Computed values

When orthorhombic NiIr5Zn6 [Cmmm] is calculated with r2SCAN, the plasma energy ħω_p is 6.11 eV, the rms electron group velocity at EF is 6.19 ×10⁵ m/s, the bulk resistivity × electron mean free path is 9.07 ×10⁻¹⁶ Ω m², the ωp,min is 5.69 eV, the Drude plasma energy (maximum over directions) is 6.65 eV and the figure of merit ρλ along the optimal transport axis is 7.93 ×10⁻¹⁶ Ω m².
When hexagonal YMg3Ag2 [P63/mmc] is calculated with r2SCAN, the spectral width of the hyperbolic regime is 0.00 eV and the mean interband ε″ (800–2500 nm) is 40.
We ran r2SCAN on rhombohedral Hf3C2 [R-3m] and found that its total DOS at the Fermi energy calculated with SOC is 0.49 per eV per atom and its spin-orbit-corrected cohesive energy E_coh is 7.56 eV atom⁻¹.
We ran r2SCAN on C14 Laves phase YbCd2 and found that its C11 is 92.8 GPa, its C12 is 33.5 GPa, its C13 is 28.8 GPa, its C33 is 102 GPa and its C44 is 26.8 GPa.
When tetragonal SrAu3Zn [I4mm] is calculated with r2SCAN, the bandgap calculated with spin–orbit coupling (SOC) is 0.00 eV.
When orthorhombic K2NaAlAs2 [Ibam] is calculated with r²SCAN+rVV10, the energy separation between the two highest valence bands is 0.23 eV.
We ran r²SCAN shifted to the HSE06 gap + spin-orbit coupling on monoclinic Sr3BiV3O12 [C2/m] and found that its long-wavelength index of refraction is 2.09, its optical dielectric constant is 4.36, its refractive index at 589 nm is 2.16, its long-wavelength birefringence is 0.051, its 589 nm birefringence is 0.047 and its Abbe no. is 21.
When trigonal MgAg3Zn8 [P3m1] is calculated with r2SCAN, the interband ε2 at 0.5 eV is 60, the interband ε2 at 0.75 eV is 46, the interband ε2 at 1 eV is 46, the interband ε2 at 1.25 eV is 39, the interband ε2 at 1.5 eV is 42 and the interband ε2 at 2 eV is 32.